Simulation summary

## clean GaP (110), neutral As atom on P's site, 1.25 nm² slab cell
r2SCAN+rVV10 results
net Bader charge on the As atom in the outermost atomic layer: -0.62 e
Bader atomic charge of As in layer 2: -0.78 e
q_Bader(As), third atomic layer: -0.80 e
QTAIM charge of the As atom in the fourth atomic layer: -0.78 e
Bader charge of the As atom in the sixth atomic layer: -0.79 e